{"compound": "triiron tetraoxide", "space_group": "#227", "system": "tungsten-for-iron substitution (4-fold site), on 1 of 12 sublattice sites", "method": "r²SCAN", "substitution energy [eV]": -0.37}
{"compound": "Zn3S2Se", "space_group": "Cmc21", "method": "vdW-DF2", "computed energy gap [eV]": 1.52}
{"compound": "Ga8Se3S5", "space_group": "#1", "system": "neutral gallium vacancy (site 2 of 8), periodic cell with 32 atoms", "method": "PBEsol+D3", "remark": "doubtful: the moment doesn't fit the electron count, so bands are partly filled on this k-mesh", "net spin magnetisation per cell [μ_B]": 0.714, "largest atomic spin magnetic moment [μ_B]": 0.241}
{"compound": "Cd2Mg2S3Te", "space_group": "#160", "method": "r²SCAN+rVV10", "computed Eg^dir [eV]": 0.934}
{"compound": "Ni2Pt", "system": "(010) surface slab, approx. thickness 11 Å, Pd instead of the outermost Ni", "method": "WC", "DOS within ~0.2 eV of EF [states/eV per atom]": 1.506, "spin polarization near EF [%]": -50.63, "largest atomic spin magnetic moment [μ_B]": 0.783}
{"compound": "Sn3Ta2SSe9", "space_group": "#1", "system": "neutral selenium vacancy (site 9 of 9), periodic cell with 30 atoms", "method": "r²SCAN+D3(BJ)", "average outward displacement of the defect's nearest neighbors [Å]": 0.056, "max. displacement of host atoms [Å]": 0.508}
{"compound": "Pt9Ti2Ge", "space_group": "#123", "system": "neutral titanium vacancy, pure-element reservoirs, 24-atom supercell", "method": "HSE", "remark": "doubtful: it includes the strain energy of another functional's geometry", "defect formation enthalpy ΔHf [eV]": 4.18}
{"compound": "Ra2AuO3", "space_group": "Immm", "system": "(001) surface, 20.1 Å film", "method": "r²SCAN+SOC", "remark": "doubtful", "surface energy per unit area [J m-2]": 0.52}
{"compound": "C15 Co2Nb", "system": "ruthenium-for-cobalt substitution, on 1 of 16 sublattice sites", "method": "rMS-RPBEl", "DOS within ~0.4 eV of EF [states/eV per atom]": 1.426}
{"compound": "Ca2AlF8", "system": "(100) film, about 13 Å thick (on the ordered crystal's own axes), with Mg for the outermost Ca", "method": "HISS", "DOS within ~0.2 eV of EF [states/eV per atom]": 0.443}
{"compound": "Bi2Se2Te", "space_group": "#71", "system": "(100) surface, 12.7 Å thick", "method": "DFT-LDA", "electron affinity χ [eV]": 4.58}
{"compound": "CaFeSbO5", "space_group": "C2/c", "system": "Cd substituting for Fe, 1 in 4", "method": "DSH", "computed highest occupied to lowest unoccupied eigenvalue gap [eV]": 1.750, "net spin magnetisation per cell [μ_B]": 6, "largest atomic spin magnetic moment [μ_B]": 4.217}
{"compound": "GaCuSrSi2", "space_group": "#119", "system": "(100) surface, 8.5 Å thick", "method": "r²SCAN", "surface energy per unit area [J m-2]": 0.83}
{"compound": "Mo6V", "space_group": "#166", "system": "neutral vanadium vacancy, periodic cell with 28 atoms", "method": "GGA-PBEsol", "DOS within ~0.4 eV of EF [states/eV per atom]": 0.655}
{"compound": "Ba2MgUO6", "space_group": "Fm-3m", "system": "Sr substituting for Ba, 1 in 8", "method": "GGA-PBEsol", "computed largest energy gap near the Fermi level [eV]": 2.118, "computed highest occupied to lowest unoccupied eigenvalue gap [eV]": 2.118}
{"compound": "Co2ZrHf2Si3", "space_group": "#63", "system": "neutral silicon vacancy (next to 2 Co, 4 Hf and 3 Zr), periodic cell with 48 atoms", "method": "HSE12", "DOS within ~0.4 eV of EF [states/eV per atom]": 0.398}
{"compound": "NpO2", "space_group": "Fm-3m", "system": "(110) surface, 5.6 Å film", "method": "HISS", "electron affinity χ [eV]": 1.08}
{"compound": "Cs2InCrI6", "space_group": "Fm-3m", "system": "(110) surface, 16.6 Å film", "method": "HISS", "remark": "not the ground state; doubtful: the k-mesh, or the interpolation on it, may be too coarse", "computed energy gap [eV]": 1.13}
{"compound": "NiSrF4", "space_group": "#36", "system": "(010) surface, 7.2 Å thick", "method": "r²SCAN", "remark": "not the ground state", "net spin moment [μB per atom]": 0.33}
{"compound": "InPd2Zr3", "space_group": "#123", "system": "neutral antisite palladium on the indium sublattice, periodic cell with 24 atoms", "method": "r²SCAN", "DOS within ~0.4 eV of EF [states/eV per atom]": 0.976}
{"compound": "Al3InPAs3", "space_group": "#156", "method": "GGA-PBEsol", "computed energy gap [eV]": 1.02}
{"compound": "PdBa2PH", "space_group": "#11", "method": "GGA-PBEsol", "remark": "without LO-TO splitting", "highest-frequency Γ mode without LO–TO splitting [cm^-1]": 1376}
{"compound": "GeSi2", "space_group": "#6", "method": "GGA-PBEsol", "computed largest energy gap near the Fermi level [eV]": 0.378, "computed highest occupied to lowest unoccupied eigenvalue gap [eV]": 0.378}
{"compound": "CuCoFe2N", "space_group": "#123", "system": "phosphorus-for-nitrogen substitution, on 1 of 8 sublattice sites", "method": "GGA-PBEsol", "unit cell dimension a [Å]": 3.735, "cell length c [Å]": 3.697, "average distance from the impurity site to the 6 nearest atoms [Å]": 2.151, "per-atom volume change ΔV/V0 [%]": 2.955}
{"compound": "Ti4PdZn", "space_group": "P4/mmm", "method": "optB88-vdW", "DOS within ~0.4 eV of EF [states/eV per atom]": 0.797}
{"compound": "Pd2AgCu3", "space_group": "P4/mmm", "system": "(101) surface, 8.5 Å film", "method": "TM", "electron work function [eV]": 4.55}
{"compound": "manganese tungsten oxide", "space_group": "#63", "system": "neutral hydrogen interstitial defect, pure-element reservoirs, 36-atom supercell", "method": "GGA-PBEsol", "remark": "not the ground state", "defect formation enthalpy ΔHf [eV]": 1.15}
{"compound": "famatinite Cu3SbS4", "space_group": "#121", "system": "bismuth-for-sulfur substitution, on 1 of 16 sublattice sites", "method": "HSE", "DOS within ~0.4 eV of EF [states/eV per atom]": 0.100}
{"compound": "Y4Pd2Ag", "space_group": "R-3m", "system": "(10-11) surface, 12.6 Å film", "method": "BEEF-vdW", "electron work function [eV]": 3.15}
{"compound": "CuTi2Si2", "space_group": "C2/m", "method": "PET-OMat-S (machine-learned potential)", "elastic Debye temperature θD [K]": 559.6}
{"compound": "Nb2Zr2CN", "space_group": "#99", "system": "hafnium-for-zirconium substitution (next to 1 N), 5.56% Hf doping", "method": "MS-B86bl", "DOS within ~0.4 eV of EF [states/eV per atom]": 0.658}
{"compound": "Ir2Lu5", "space_group": "#15", "system": "(110) surface, 11.6 Å thick", "method": "r²SCAN", "surface energy per unit area [J m-2]": 1.37}